Calculations on ZrTiV2O8 [P1] with PBEsol yield a mixing energy relative to ZrVO4 and TiVO4 in the Pc structure of 24.14 meV/atom, a Voigt-Reuss-Hill Poisson ratio ν_VRH of 0.376, an isotropic aggregate VP of 7.241 km s⁻¹, a polycrystalline transverse sound velocity of 3.229 km s⁻¹ and an elastic-constant Debye temperature TD of 497.7 K.